Calculated properties

## Bi2GeTe4 (R-3m), element: Te, face: (1 1 0)
r2SCAN+D4 results
surface V_Te formation energy: 0.65 eV